Within MACE-MPA-0+D3(BJ) (machine-learned potential), Cs₄Sb₂O₅ (Cm) is found to have a mean atomic volume of 27.3 Å3/atom.